Task: estimate the DFT (r2SCAN) result for Co2WAl [Fm-3m, no. 225].
Answer: formation energy with respect to competing phases 74 meV/atom